## C14 Laves phase LuOs<sub>2</sub>, (10-11) single crystal, transport along [-12-10], fully diffuse surface scattering (p = 0)
r²SCAN + a Boltzmann size-effect model results
remark: not checked against measurements; its bulk resistivity comes from a calculation that missed its lab check; the mean free path is too short for Boltzmann transport to be reliable
resistivity of a 5 nm wide square wire at 295 K: 147 uOhm cm
resistivity of a 10 nm wide square wire at 295 K: 131 uOhm cm
resistivity of a 20 nm wide square wire at 295 K: 124 uOhm cm

## CaNi<sub>2</sub>Si<sub>2</sub> (space group I4/mmm, #139), (101) single crystal, in-plane transport perpendicular to [010], fully diffuse surface scattering (p = 0)
r²SCAN + a Boltzmann size-effect model results
remark: not checked against measurements; its bulk resistivity comes from a calculation that missed its lab check
resistivity of a 5 nm wide square wire at 295 K: 32.0 uOhm cm
resistivity of a 10 nm wide square wire at 295 K: 21.6 uOhm cm
resistivity of a 20 nm wide square wire at 295 K: 16.6 uOhm cm

## LiPt<sub>7</sub> (space group Fm-3m, #225), orientation-averaged, single crystal, diffuse surface scattering (p = 0)
RPBE + a Boltzmann size-effect model results
remark: not checked against measurements; its bulk resistivity comes from a calculation that missed its lab check
resistivity of a 5 nm wide square wire at 295 K: 23.0 uOhm cm
resistivity of a 10 nm wide square wire at 295 K: 17.2 uOhm cm
resistivity of a 20 nm wide square wire at 295 K: 14.3 uOhm cm
resistivity of a 50 nm wide square wire at 295 K: 12.6 uOhm cm

## Pd<sub>5</sub>ZnP (space group P4/mmm, #123), (100) single crystal, transport along [010], fully diffuse surface scattering (p = 0)
r²SCAN + a Boltzmann size-effect model results
remark: not checked against measurements; its bulk resistivity comes from a calculation that missed its lab check
resistivity of a 5 nm wide square wire at 295 K: 42.1 uOhm cm
resistivity of a 10 nm wide square wire at 295 K: 27.3 uOhm cm
resistivity of a 20 nm wide square wire at 295 K: 19.8 uOhm cm

## YAu2Si2 (space group I4/mmm), averaged over orientations, single crystal with fully diffuse surfaces
PBEsol + a Boltzmann size-effect model results
remark: not checked against measurements; its bulk resistivity comes from a calculation that missed its lab check
resistivity of a 5 nm wide square wire at 295 K: 49.2 uOhm cm
resistivity of a 10 nm wide square wire at 295 K: 32.7 uOhm cm
resistivity of a 20 nm wide square wire at 295 K: 24.4 uOhm cm
resistivity of a 50 nm wide square wire at 295 K: 19.5 uOhm cm

## L12 Al<sub>3</sub>Lu, (001) single crystal, in-plane transport perpendicular to [100], fully diffuse surface scattering (p = 0)
r²SCAN + a Boltzmann size-effect model results
remark: not checked against measurements; its bulk resistivity comes from a calculation that missed its lab check
resistivity of a 5 nm wide square wire at 295 K: 38.9 uOhm cm
resistivity of a 10 nm wide square wire at 295 K: 22.6 uOhm cm
resistivity of a 20 nm wide square wire at 295 K: 14.4 uOhm cm

## Li<sub>2</sub>RhGa (space group F-43m, #216), (111) single crystal, in-plane transport perpendicular to [10-1], fully diffuse surface scattering (p = 0)
r²SCAN + a Boltzmann size-effect model results
remark: not checked against measurements; its bulk resistivity comes from a calculation that missed its lab check
resistivity of a 5 nm wide square wire at 295 K: 25.9 uOhm cm
resistivity of a 10 nm wide square wire at 295 K: 16.8 uOhm cm
resistivity of a 20 nm wide square wire at 295 K: 12.2 uOhm cm

## Ta<sub>2</sub>Si (space group I4/mcm, #140), orientation-averaged, single crystal, diffuse surface scattering (p = 0)
r²SCAN with spin–orbit coupling + a Boltzmann size-effect model results
remark: not checked against measurements; its bulk resistivity comes from a calculation that missed its lab check
resistivity of a 5 nm wide square wire at 295 K: 88.1 uOhm cm
resistivity of a 10 nm wide square wire at 295 K: 63.4 uOhm cm
resistivity of a 20 nm wide square wire at 295 K: 51.1 uOhm cm
resistivity of a 50 nm wide square wire at 295 K: 44.2 uOhm cm

## Os2Al3 (space group I4/mmm), (001) top surface, current in that plane and perpendicular to [100], single crystal with fully diffuse surfaces
r²SCAN + a Boltzmann size-effect model results
remark: not checked against measurements; its bulk resistivity comes from a calculation that missed its lab check
resistivity of a 5 nm wide square wire at 295 K: 22.1 uOhm cm
resistivity of a 10 nm wide square wire at 295 K: 16.2 uOhm cm
resistivity of a 20 nm wide square wire at 295 K: 13.0 uOhm cm

## theta-CuAl2 (space group I4/mcm), (101) top surface, current along [11-1], single crystal with fully diffuse surfaces
r²SCAN + a Boltzmann size-effect model results
remark: not checked against measurements; its bulk resistivity comes from a calculation that missed its lab check
resistivity of a 5 nm wide square wire at 295 K: 18.9 uOhm cm
resistivity of a 10 nm wide square wire at 295 K: 12.4 uOhm cm
resistivity of a 20 nm wide square wire at 295 K: 8.94 uOhm cm

## CrB-type YSi (space group Cmcm), averaged over orientations, single crystal with fully diffuse surfaces
r²SCAN with spin–orbit coupling + a Boltzmann size-effect model results
remark: not checked against measurements; its bulk resistivity comes from a calculation that missed its lab check
resistivity of a 5 nm wide square wire at 295 K: 118 uOhm cm
resistivity of a 10 nm wide square wire at 295 K: 78.4 uOhm cm
resistivity of a 20 nm wide square wire at 295 K: 59.0 uOhm cm
resistivity of a 50 nm wide square wire at 295 K: 47.9 uOhm cm

## Al<sub>8</sub>Mo<sub>3</sub> (space group C2/m, #12), (111) single crystal, in-plane transport perpendicular to [1-10], fully diffuse surface scattering (p = 0)
r²SCAN + a Boltzmann size-effect model results
remark: not checked against measurements; its bulk resistivity comes from a calculation that missed its lab check; it has a gap in HSE06, so may be no metal
resistivity of a 5 nm wide square wire at 295 K: 1220 uOhm cm
resistivity of a 10 nm wide square wire at 295 K: 742 uOhm cm
resistivity of a 20 nm wide square wire at 295 K: 489 uOhm cm

## Ni<sub>3</sub>Sn (space group Pmmn, #59), top surface (101), transport within that plane at right angles to [010], monocrystalline, completely diffuse boundary scattering, cell chosen with a < b
r²SCAN + a Boltzmann size-effect model results
remark: not checked against measurements; its bulk resistivity comes from a calculation that missed its lab check
resistivity of a 5 nm wide square wire at 295 K: 27.1 uOhm cm
resistivity of a 10 nm wide square wire at 295 K: 17.2 uOhm cm
resistivity of a 20 nm wide square wire at 295 K: 12.1 uOhm cm

## CaZn<sub>2</sub>Al<sub>2</sub> (space group I4/mmm, #139), (001) single crystal, in-plane transport perpendicular to [100], fully diffuse surface scattering (p = 0)
r²SCAN + a Boltzmann size-effect model results
remark: not checked against measurements; its bulk resistivity comes from a calculation that missed its lab check
resistivity of a 5 nm wide square wire at 295 K: 28.7 uOhm cm
resistivity of a 10 nm wide square wire at 295 K: 18.2 uOhm cm
resistivity of a 20 nm wide square wire at 295 K: 12.8 uOhm cm

## TiB (space group Pnma), (100) top surface, current along [010], single crystal with fully diffuse surfaces
r²SCAN + a Boltzmann size-effect model results
remark: not checked against measurements; its bulk resistivity comes from a calculation that missed its lab check
resistivity of a 5 nm wide square wire at 295 K: 17.5 uOhm cm
resistivity of a 10 nm wide square wire at 295 K: 13.4 uOhm cm
resistivity of a 20 nm wide square wire at 295 K: 11.3 uOhm cm

## D022 Al3V (space group I4/mmm), averaged over orientations, single crystal with fully diffuse surfaces, D022 structure
RPBE + a Boltzmann size-effect model results
remark: not checked against measurements; its bulk resistivity comes from a calculation that missed its lab check
resistivity of a 5 nm wide square wire at 295 K: 213 uOhm cm
resistivity of a 10 nm wide square wire at 295 K: 130 uOhm cm
resistivity of a 20 nm wide square wire at 295 K: 85.5 uOhm cm
resistivity of a 50 nm wide square wire at 295 K: 56.9 uOhm cm

## HfCo<sub>2</sub>Si<sub>2</sub> (space group I4/mmm, #139), (001) single crystal, transport along [100], fully diffuse surface scattering (p = 0)
r²SCAN + a Boltzmann size-effect model results
remark: not checked against measurements; its bulk resistivity comes from a calculation that missed its lab check
resistivity of a 5 nm wide square wire at 295 K: 54.6 uOhm cm
resistivity of a 10 nm wide square wire at 295 K: 36.7 uOhm cm
resistivity of a 20 nm wide square wire at 295 K: 27.1 uOhm cm

## Ti<sub>3</sub>SiC<sub>2</sub> (space group P6<sub>3</sub>/mmc, #194), (10-10) single crystal, transport along [-12-10], fully diffuse surface scattering (p = 0)
r²SCAN + a Boltzmann size-effect model results
remark: not checked against measurements; its bulk resistivity comes from a calculation that missed its lab check
resistivity of a 5 nm wide square wire at 295 K: 44.3 uOhm cm
resistivity of a 10 nm wide square wire at 295 K: 30.5 uOhm cm
resistivity of a 20 nm wide square wire at 295 K: 23.6 uOhm cm

## Ni<sub>2</sub>TaAl (space group Fm-3m, #225), (001) single crystal, in-plane transport perpendicular to [110], fully diffuse surface scattering (p = 0)
RPBE + a Boltzmann size-effect model results
remark: not checked against measurements; its bulk resistivity comes from a calculation that missed its lab check; the lattice has imaginary phonons at 295 K in one or more functionals
resistivity of a 5 nm wide square wire at 295 K: 87.7 uOhm cm
resistivity of a 10 nm wide square wire at 295 K: 74.0 uOhm cm
resistivity of a 20 nm wide square wire at 295 K: 67.7 uOhm cm

## CaF2-type PtAl<sub>2</sub>, (111) single crystal, in-plane transport perpendicular to [10-1], fully diffuse surface scattering (p = 0)
r²SCAN + a Boltzmann size-effect model results
remark: not checked against measurements; its bulk resistivity comes from a calculation that missed its lab check
resistivity of a 5 nm wide square wire at 295 K: 22.6 uOhm cm
resistivity of a 10 nm wide square wire at 295 K: 14.6 uOhm cm
resistivity of a 20 nm wide square wire at 295 K: 10.5 uOhm cm

## Al<sub>2</sub>NiSc (space group Cmcm, #63), (001) single crystal, transport along [100], fully diffuse surface scattering (p = 0)
r²SCAN + a Boltzmann size-effect model results
remark: not checked against measurements; its bulk resistivity comes from a calculation that missed its lab check
resistivity of a 5 nm wide square wire at 295 K: 26.7 uOhm cm
resistivity of a 10 nm wide square wire at 295 K: 18.9 uOhm cm
resistivity of a 20 nm wide square wire at 295 K: 14.9 uOhm cm

## Cu<sub>2</sub>Al<sub>3</sub> (space group P-3m1, #164), (10-10) single crystal, in-plane transport perpendicular to [-12-10], fully diffuse surface scattering (p = 0)
r²SCAN + a Boltzmann size-effect model results
remark: not checked against measurements; its bulk resistivity comes from a calculation that missed its lab check
resistivity of a 5 nm wide square wire at 295 K: 40.3 uOhm cm
resistivity of a 10 nm wide square wire at 295 K: 24.3 uOhm cm
resistivity of a 20 nm wide square wire at 295 K: 16.0 uOhm cm

## orthorhombic NiSi (space group Pnma, #62), (010) single crystal, in-plane transport perpendicular to [100], fully diffuse surface scattering (p = 0)
r²SCAN + a Boltzmann size-effect model results
remark: not checked against measurements; its bulk resistivity comes from a calculation that missed its lab check
resistivity of a 5 nm wide square wire at 295 K: 25.7 uOhm cm
resistivity of a 10 nm wide square wire at 295 K: 18.3 uOhm cm
resistivity of a 20 nm wide square wire at 295 K: 14.1 uOhm cm

## CrB-type VB (space group Cmcm), (110) top surface, current along [001], single crystal with fully diffuse surfaces
r²SCAN + a Boltzmann size-effect model results
remark: not checked against measurements; its bulk resistivity comes from a calculation that missed its lab check
resistivity of a 5 nm wide square wire at 295 K: 31.3 uOhm cm
resistivity of a 10 nm wide square wire at 295 K: 20.2 uOhm cm
resistivity of a 20 nm wide square wire at 295 K: 14.4 uOhm cm

## Ni<sub>2</sub>B (space group I4/mcm, #140), (100) single crystal, in-plane transport perpendicular to [001], fully diffuse surface scattering (p = 0)
r²SCAN + a Boltzmann size-effect model results
remark: not checked against measurements; its bulk resistivity comes from a calculation that missed its lab check
resistivity of a 5 nm wide square wire at 295 K: 21.0 uOhm cm
resistivity of a 10 nm wide square wire at 295 K: 15.5 uOhm cm
resistivity of a 20 nm wide square wire at 295 K: 12.6 uOhm cm

## AuAl (space group P2<sub>1</sub>/m, #11), (010) single crystal, transport along [100], fully diffuse surface scattering (p = 0)
r²SCAN + a Boltzmann size-effect model results
remark: not checked against measurements; its bulk resistivity comes from a calculation that missed its lab check
resistivity of a 5 nm wide square wire at 295 K: 42.1 uOhm cm
resistivity of a 10 nm wide square wire at 295 K: 30.9 uOhm cm
resistivity of a 20 nm wide square wire at 295 K: 24.8 uOhm cm

## LiIr (space group P-6m2), averaged over orientations, single crystal with fully diffuse surfaces
PBEsol + a Boltzmann size-effect model results
remark: not checked against measurements; its bulk resistivity comes from a calculation that missed its lab check
resistivity of a 5 nm wide square wire at 295 K: 1370 uOhm cm
resistivity of a 10 nm wide square wire at 295 K: 839 uOhm cm
resistivity of a 20 nm wide square wire at 295 K: 581 uOhm cm
resistivity of a 50 nm wide square wire at 295 K: 438 uOhm cm

## MgAlSi (space group Pnma, #62), orientation-averaged, single crystal, diffuse surface scattering (p = 0)
r²SCAN + a Boltzmann size-effect model results
remark: not checked against measurements; its bulk resistivity comes from a calculation that missed its lab check
resistivity of a 5 nm wide square wire at 295 K: 63.7 uOhm cm
resistivity of a 10 nm wide square wire at 295 K: 40.8 uOhm cm
resistivity of a 20 nm wide square wire at 295 K: 29.1 uOhm cm
resistivity of a 50 nm wide square wire at 295 K: 22.2 uOhm cm

## rock-salt SnP (space group Fm-3m), (111) top surface, current in that plane and perpendicular to [10-1], single crystal with fully diffuse surfaces
r²SCAN + a Boltzmann size-effect model results
remark: not checked against measurements; its bulk resistivity comes from a calculation that missed its lab check
resistivity of a 5 nm wide square wire at 295 K: 30.2 uOhm cm
resistivity of a 10 nm wide square wire at 295 K: 19.2 uOhm cm
resistivity of a 20 nm wide square wire at 295 K: 13.8 uOhm cm

## Mo<sub>2</sub>CoB<sub>2</sub> (space group Immm, #71), (110) single crystal, in-plane transport perpendicular to [1-11], fully diffuse surface scattering (p = 0)
r²SCAN + a Boltzmann size-effect model results
remark: not checked against measurements; its bulk resistivity comes from a calculation that missed its lab check
resistivity of a 5 nm wide square wire at 295 K: 42.4 uOhm cm
resistivity of a 10 nm wide square wire at 295 K: 31.3 uOhm cm
resistivity of a 20 nm wide square wire at 295 K: 25.9 uOhm cm

## Ca<sub>2</sub>MgPd<sub>2</sub> (space group Immm, #71), (111) single crystal, transport along [1-10], fully diffuse surface scattering (p = 0)
r²SCAN + a Boltzmann size-effect model results
remark: not checked against measurements; its bulk resistivity comes from a calculation that missed its lab check
resistivity of a 5 nm wide square wire at 295 K: 32.2 uOhm cm
resistivity of a 10 nm wide square wire at 295 K: 19.7 uOhm cm
resistivity of a 20 nm wide square wire at 295 K: 13.2 uOhm cm

## Cu3Au-type Mg<sub>3</sub>In, orientation-averaged, single crystal, diffuse surface scattering (p = 0)
PBEsol + a Boltzmann size-effect model results
remark: not checked against measurements; its bulk resistivity comes from a calculation that missed its lab check
resistivity of a 5 nm wide square wire at 295 K: 23.6 uOhm cm
resistivity of a 10 nm wide square wire at 295 K: 14.7 uOhm cm
resistivity of a 20 nm wide square wire at 295 K: 10.1 uOhm cm
resistivity of a 50 nm wide square wire at 295 K: 7.45 uOhm cm